Computed values

| compound | space group | system | functional | remark | result |
|---|---|---|---|---|---|
| free-standing ZrO2 slab (parent phase: polar orthorhombic Pca21, orientation: (010), cation layers: 6) | - | polar axis c, with 3 H2O taken up on each face per 27 Å² cell | one-shot HSE06 on r2SCAN+rVV10 orbitals and geometries | not checked against measurements; some molecules are loosely bound and turn easily; sensitive to the arrangement of H | ionization energy shift with respect to the bare film (referenced to the bulk band edge, average of both faces) -1.29 eV |
| surface step AlBr* + H* → Al* + HBr* on the Al/Sc-terminated Al3Sc(111) surface | - | - | harmonic transition-state theory on r2SCAN+rVV10//rev-vdW-DF2 | the same calculation in rev-vdW-DF2 missed its lab check on barriers; only an estimate, as no saddle converged | log10(kf/s⁻¹) at 200 °C, per site at unit coverages -6.6; log10(kf/s⁻¹) at 300 °C, per site at unit coverages -2.9; log10(kf/s⁻¹) at 400 °C, per site at unit coverages -0.3 |
| Hf(MeCp)2Me(OMe) adsorbed on Ru(0001), with a quarter layer of O in hcp hollows (2×2) | - | coverage 0.57 per nm², intact | r2SCAN+rVV10 | at best metastable, as a reacted form is lower in r2SCAN+rVV10 | shortest interfacial O-Ru bond, adsorbate O to substrate Ru 2.21 Å; shortest interfacial Hf-O bond, adsorbate Hf to substrate O 2.20 Å; shortest interfacial H-Ru bond, adsorbate H to substrate Ru 2.02 Å; largest Δr(Hf–O) upon adsorption 0.304 Å; largest Δr(Hf–C) upon adsorption 0.120 Å; largest Δr(C–H) upon adsorption 0.037 Å |
| clean Si0.5Ge0.5(100)-p(2×2) with buckled dimers | - | surface Si atom (bonded to 2 Si and Ge; 0.9 Å below the surface's top heavy atom) | r2SCAN ΔSCF on r2SCAN+rVV10 geometries | one random arrangement of the alloy; less sure, as electrons probably drifted into a level that the hole pulls down | Si 2p3/2 CEBE (vs. vacuum, calibrated to one measured line) 104.28 eV; XPS chemical shift of Si 2p3/2 from the substrate component 0.07 eV; final-state relaxation term in BE(Si 2p3/2) − BE(substrate Si 2p3/2) -0.32 eV |
| Ti(C2O4)2(OH)2²⁻ ion in water solution | - | distorted octahedral, singlet, ligand bound by 4 carboxyl O; ligand, in any protonation state: oxalate | ωB97M-V/SMD//B3LYP-D4 with no outer waters | - | minimum Wiberg bond order between Ti and a carboxyl O of the ligand 0.39; greatest Wiberg BO of any Ti–O(carboxy) bond 0.50; WBO(Ti–OH) 1.01 |
| amorphous HfO2 with 6.7 OH per 100 Å² of surface | - | reaction Hf(NMe2)4 → HfC8H24N4(H)* (in which the surface's O-H bond parts, with what it took from the surface in brackets; Hf(NMe2)4 = tetrakis(dimethylamido)hafnium) at a full inhibitor layer of 1,2,4-triazole (bound by triazole + OH* → C2H2N3* + H2O; 4.2 per nm²), 1.19 nm² cell | optB88-vdW//r2SCAN+rVV10 | not checked against measurements; one patch of a glass that a learned potential made | TS energy relative to separated reactants -0.99 eV; activation energy Ea referenced to the adsorbed state 0.51 eV; transition-state energy difference between the inhibited and uninhibited surfaces (inhibited − uninhibited, each at its best site) 1.29 eV; adsorbed-product state energy with respect to the isolated reactants -2.30 eV |
| the reaction SiCl(CH3)2* → SiClCH3* + CH3* on Co(0001) | - | - | r2SCAN+rVV10//rev-vdW-DF2 | the same calculation in rev-vdW-DF2 missed its lab check | Ea from the adsorbed reactant 0.53 eV |
| SiCl2CH3* → SiClCH3* + Cl* on the Si-terminated tetragonal WSi2(112) surface | - | - | harmonic transition-state theory on rev-vdW-DF2 | this method missed its lab check on barriers; no saddle, as the path falls straight to the products | base-10 logarithm of the forward reaction rate constant in s⁻¹ at 200 °C 9.9; base-10 logarithm of the forward reaction rate constant in s⁻¹ at 300 °C 10.3; base-10 logarithm of the forward reaction rate constant in s⁻¹ at 400 °C 10.5; log10 of the reverse rate constant in s⁻¹ at 300 °C, per site at unit coverages 7.2 |
| the Σ89 (850)[001] symmetric tilt grain boundary in fcc Al | - | - | r²SCAN | this method missed its lab check | grain boundary formation energy 0.631 J/m2; area-normalized excess volume 0.43 Å |
| SiO2 (amorphous, OH surface density 4.1/nm²) | - | etch step (*O)3SiF + FNO(g) → (*O)2SiF2 + *ONO (FNO breaking the Si-O back bond), at the Si that starts bonded to F at 1.58, O at 1.60, O at 1.61 and O at 1.63 Å, whose 1.60 Å bond breaks, 1.45 nm² cell | r2SCAN+rVV10 | one patch of a glass that a learned potential made; one site of one small amorphous model; the reference surface relaxed to a lower form; the surface is metastable, as it has a lower form | HOMO level of the slab before the etch step (E_vac = 0) -8.31 eV; vacuum-aligned LUMO level of the starting slab -2.09 eV; outward supercell dipole with surface-bound products minus that of the starting surface 0.26 e Å |
| clean AlN(10-10) slab | - | surface N atom (bonded to Al, and to N of the adsorbate; 0.7 Å above the adsorbate-free surface's top heavy atom) beside reacted NF3 (split into N (on N) and 3 × F (on Al)), coverage 1.08 per nm² | r2SCAN+rVV10 | other products may be lower | r(N-Al) 2.23 Å; length of the N–N bond to the adsorbate 1.10 Å |
| clean Cu(111) | - | RuO4 adsorbed on a full inhibitor layer of methanethiol (bound by MeSH → CH3S* + ½ H2; 6.1 per nm²), 1.48 nm² cell | r2SCAN+rVV10 | not checked against measurements; the adsorbed precursor is ionized, so this holds only at about one per cell | E_ads of the molecule (negative = bound) -0.95 eV |
| In-Zn-O in the amorphous phase (In:Zn at. ratio 5:1) | - | O atom (bonded to 3 In; 2.40 Å from the defect) at interstitial H (charge -1; as a hydroxyl; nearest metals Zn at 2.1 Å, In at 2.5 Å, In at 2.5 Å, In at 2.6 Å and In at 3.2 Å) | r²SCAN | not checked against measurements; a learned potential made the glass; it may ionize in a larger cell; metals trap two of the electrons, and in HSE06 such forms are almost never as stable as charge +1; without the cell's charged background, about 0.2 eV higher per unit of positive charge; with the core hole its sign may differ | initial-state O 1s binding energy relative to the average for oxygen in the defect-free film -0.17 eV; initial-state O 1s core-level binding energy shift relative to the same atom in the defect-free structure -0.11 eV |
| heavily boron-doped GaAs (F-43m, 1.4×10²¹ dopant atoms/cm³ on 6.25% of the gallium sites) | - | periodic array of neutral dopants, at the undoped r2SCAN lattice, no spin-orbit coupling | r²SCAN | the same calculation in HSE06 missed its lab check | computed doped-minus-undoped band gap difference using the host-like band edges -0.151 eV |
| clean Au(111) | - | ordered monolayer of the alkyne C20H38 (R-C≡CH → RCC* + ½ H2, R = octadecyl), 5.49 molecules per nm², 2 per cell | optB88-vdW on rev-vdW-DF2 geometries | not checked against measurements; without the herringbone reconstruction | SAM formation energy per molecule vs the unfunctionalized surface and gas-phase precursor (negative if exothermic) -1.83 eV |
| Mo(110) slab with a p(2×1) array of O adatoms in threefold-coordinated hollows (½ monolayer) | - | surface Mo atom (bonded to O and 10 Mo, and to O of the adsorbate; 1.1 Å below the adsorbate-free surface's top heavy atom; one of 2 alike) beside intact adsorbed MoO2Cl2, coverage 0.89 per nm² | PBEsol ΔSCF on r2SCAN+rVV10 geometries | its lab check passed, but had no case like this; partly dissociated, with a bond stretched by over 18% | Mo 3d5/2 BE (vs. EF, one-point calibration to experiment) 228.15 eV; XPS chemical shift of Mo 3d5/2 from the substrate component 0.25 eV |
| HfO2 in the tetragonal P42/nmc phase with 3.12% aluminum and 3.12% niobium substitution on the cation sublattice | - | stress-free, one quasi-random Hf30AlNbO64 cell | r2SCAN+rVV10 | the tetragonal cell is distorted, and is tetragonal only on average | mass density ρ 10.200 g cm⁻³ |
| pair of neutral Ag and Os atoms in vacuum | - | lowest electronic state found, classical scattering by the repulsive part of the potential, by centre-of-mass energy | scalar-relativistic MP2 | not checked against measurements | transport cross-section σtr at E = 100 eV 5.20 Å² |
| (0001)-oriented LaF3 surface | - | reaction La(CH3CN)* + 3 F* → La vacancy + LaF3(CH3CN)(g) at a top La atom (originally bonded to 9 F), 1.33 nm² cell | rev-vdW-DF2//r2SCAN+rVV10 | not checked against measurements | desorption energy (E_des) of the etch product 5.03 eV |
| InGaZnO4 | P2/m | Si on Ga's site next to a vacancy of Ga, Ga and Zn ordered in rows, charge -1, spin 1/2, about C1 symmetry, nucleus: Si with 4 O at 1.60 to 1.68 Å, part of the defect, 5.35 Å from the atom with the most spin | PBEsol on HSE06 geometries | this charge is never the stable one | net spin within the atom's Voronoi cell 0.000 electrons |
| cubic yttrium oxide | - | substitutional Mg on the Y site, on the 24d site with 6 O neighbours at a mean 2.28 Å, with the pure elements as reservoirs | r2SCAN with HSE06 band edges | not checked against measurements | energy of defect formation with the Fermi level at the gap centre 4.03 eV; most stable charge state with the Fermi level at midgap -1 e |
| one Cr atom on free-standing pristine monolayer 1H-WSe2 | - | where it lands | r2SCAN+rVV10 | - | electrons lost by Cr according to Bader charge analysis 0.47 e; Hirshfeld magnetic moment of Cr 5.00 μ_B; N↑ − N↓ 6 μ_B; minimum Cr–Se distance 2.64 Å |
| SiC | P63mc | double Shockley stacking fault (6,2) on (0001), 4H polytype, Zhdanov numbers counted towards the Si face, under 3% compressive strain along the plane's normal, counting the work against that constant stress | PBEsol on r2SCAN geometries | - | −eΔφ across the fault, going toward the cation face (φ = electrostatic potential) -0.347 eV |
| HfO2 (Pca2₁) doped with Si at 6.25% of the cation sublattice | - | (001) film at -3% biaxial strain, one quasi-random Hf30Si2O64 cell, uniform polarization reversal with the polar and spacer layers swapping roles | r²SCAN | the same calculation in r2SCAN+rVV10 missed its lab check; real films switch at far lower fields | Ec,int from the path's maximum slope, forward direction 18.3 MV/cm; intrinsic switching field from the maximum slope of the energy path, backward 18.2 MV/cm |
| C2H2 adsorbate on Ni-terminated δ-Ni2Si(100) (lattice axes b < a < c) | - | - | detailed balance with unit sticking on rev-vdW-DF2 | this method missed its lab check on binding energies | log10 k_des(200 °C) in s⁻¹ -4.4; log10 k_des(300 °C) in s⁻¹ -0.6; log10 k_des(400 °C) in s⁻¹ 2.0 |
| nitrided SiO2 on Si0.75Ge0.25(110) strained to Si | - | Si atom (bonded to 4 Si at 2.34 to 2.36 Å; 6.5 Å into the Si0.75Ge0.25 from the interface) in a stack | HSE06 ΔSCF | atoms' shifts narrowly missed their lab check; one small model of the interface; the frozen core made Si's shifts 12% too large in test molecules | Si 2p binding energy shift relative to the average inside the Si0.75Ge0.25 layer 0.00 eV |
| amorphous In2O3 | - | In atom (bonded to 6 O at 2.03 to 2.35 Å), defect-free, quenched sample 4 | r²SCAN | such values missed their lab check, which had only other elements; a learned potential made the glass | quadrupole coupling constant C_Q of ¹¹⁵In -255 MHz; quadrupolar asymmetry 0.68 |
| cerium-doped tetragonal-phase ZrO2 (P42/nmc), doping level 12.5% of cation sites | - | clamped to the polar phase's (001) plane at -2% biaxial strain, in its own lowest orientation, one quasi-random Zr28Ce4O64 cell | r²SCAN | the same calculation in r2SCAN+rVV10 missed its lab check | orientationally averaged static dielectric constant, clamped cell 50.0; out-of-plane static permittivity at constant strain, with the four-fold axis perpendicular to the film 20.5; minimum principal static dielectric constant (clamped, constant strain) 20.5; intermediate principal static dielectric constant (strain-clamped) 56.5; largest eigenvalue of the static dielectric tensor at fixed strain 73.1 |
| gas-phase dissociative electron attachment e⁻ + V(iPr)Cl3 → V(iPr)Cl2⁻ (rearranged) + Cl | - | - | PBE0-D3(BJ)//ωB97X-D3(BJ) | not checked against measurements | thermochemical onset at 0 K 1.45 eV |
| gaseous CdS | - | name: cadmium monosulfide | ωB97X-D3(BJ) | - | d(Cd–S) 2.229 Å |
| the aqueous oxidation of the Ge-Ge bond of Ge(GeH3)F2-GeH3 (a cluster model of germanium) by peracetic acid | - | 3 further explicit waters, etchant at 1 mol/L, multistep oxidation | ωB97M-V/SMD//B3LYP-D4 | this method missed its lab check; ωB97M-V's barriers for Ge and SiGe are far above those from measured etch rates | ΔG‡ at 25 °C (maximum rise in G from the reactants or any prior minimum) 112.6 kJ/mol; log10(k_Eyring/s⁻¹) per bond at 25 °C with 1 mol/L etchant -6.9; base-10 logarithm of the second-order rate constant per bond in L/(mol·s) from the Eyring equation at 25 °C and infinite dilution -6.9 |
| Σ3 (111)[1-10] symmetric tilt grain boundary in rock-salt TaC | - | - | r²SCAN | - | maximum interstitial hole radius (hole center to nearest nucleus) 1.94 Å |